According to MACE-MPA-0 (machine-learned potential), Bi substituting for In in Pd3In (space group Pm-3m) (1 in 8) has a substitution energy of 0.30 eV.